First-principles data

the gas-phase dissociative ionization e⁻ + TaCl3Br2 → TaCl2Br2 + Cl⁺ + 2 e⁻ was studied in PBE0-D3(BJ)//ωB97X-D3(BJ) (remark: not checked against measurements), where its 0 K thermochemical threshold energy equals 16.57 eV.
the gas-phase dissociative ionization e⁻ + PHMe → PH⁺ + CH3 + 2 e⁻ was studied in r2SCAN-D4//ωB97X-D3(BJ) (remark: not checked against measurements), where its 0 K thermochemical threshold energy equals 13.10 eV.
the gas-phase dissociative ionization e⁻ + EtC≡CEt → CH3CH2CCCH2CH2 + H⁺ + 2 e⁻ (parent molecule: 3-hexyne) was studied in PBE0-D3(BJ)//ωB97X-D3(BJ), where its 0 K thermochemical threshold energy equals 17.81 eV.
Within CCSD(T)//ωB97X-D3(BJ), the gas-phase dissociative ionization e⁻ + CF3NF2 → CF3⁺ + NF2 + 2 e⁻ (parent molecule: pentafluoromethylamine) is found to have a 0 K thermochemical threshold energy of 11.77 eV.
Within ωB97M-V//ωB97X-D3(BJ), the gas-phase dissociative ionization e⁻ + HfCpCl2 → HfCpCl + Cl⁺ + 2 e⁻ (remark: not checked against measurements; a ground state's spin is unsure; spin-contaminated) is found to have a 0 K thermochemical threshold energy of 18.16 eV.
dissociative electron attachment to gas-phase CH2Br2 yielding CH2Br⁻ + Br was studied in PBE0-D3(BJ)//ωB97X-D3(BJ) (remark: not checked against measurements), where its 0 K thermochemical threshold energy equals 1.99 eV.
Within B2GP-PLYP-D3(BJ)//ωB97X-D3(BJ), the gas-phase dissociative electron attachment e⁻ + GeF2(NH2)2 → GeF2(NH2) + NH2⁻ (remark: not checked against measurements) is found to have a 0 K thermochemical threshold energy of 3.17 eV.
the gas-phase dissociative electron attachment e⁻ + HfCp2(OH) → HfCp(OH) + Cp⁻ was studied in PBE0-D3(BJ)//ωB97X-D3(BJ) (remark: not checked against measurements), where its 0 K thermochemical threshold energy equals 2.64 eV.
Within ωB97M-V//ωB97X-D3(BJ), the ionizing electron–ZrH3(SH) collision producing ZrH3 + SH⁺ + 2e in the gas phase (remark: not checked against measurements) is found to have a 0 K thermochemical threshold energy of 14.39 eV.
Within r2SCAN-D4//ωB97X-D3(BJ), the gas-phase dissociative electron attachment e⁻ + BMe2I → BMeI + CH3⁻ (remark: not checked against measurements) is found to have a 0 K thermochemical threshold energy of 4.22 eV.
the gas-phase dissociative ionization e⁻ + CuCp(CO) → CuCp + CO⁺ + 2 e⁻ was studied in B2GP-PLYP-D3(BJ)//ωB97X-D3(BJ) (remark: not checked against measurements), where its 0 K thermochemical threshold energy equals 16.22 eV.
Within ωB97M-V//ωB97X-D3(BJ), the gas-phase ion-pair formation e⁻ + ScCl3(NCMe) → ScCl3⁻ + MeCN⁺ + e⁻ (NCMe: acetonitrile) (remark: not checked against measurements) is found to have a 0 K thermochemical threshold energy of 11.31 eV.
Within ωB97M-V//ωB97X-D3(BJ), the gas-phase electron–NiOF collision process yielding the NiO⁺ fragment ion, a neutral F atom and 2 free electrons (remark: not checked against measurements) is found to have a 0 K thermochemical threshold energy of 13.59 eV.
the gas-phase dissociative ionization e⁻ + NiFCl → NiCl⁺ + F + 2 e⁻ was studied in PBE0-D3(BJ)//ωB97X-D3(BJ) (remark: not checked against measurements), where its 0 K thermochemical threshold energy equals 13.73 eV.
Within PBE0-D3(BJ)//ωB97X-D3(BJ), electron attachment to an isolated HfCl3(NCO) molecule with dissociation into neutral HfCl3 and the NCO⁻ anion (remark: not checked against measurements) is found to have a 0 K thermochemical threshold energy of 1.99 eV.
the gas-phase dissociative ionization e⁻ + IrH(chd) → IrH⁺ + chd + 2 e⁻ (chd: 1,3-cyclohexadiene) was studied in ωB97M-V//ωB97X-D3(BJ) (remark: not checked against measurements), where its 0 K thermochemical threshold energy equals 11.68 eV.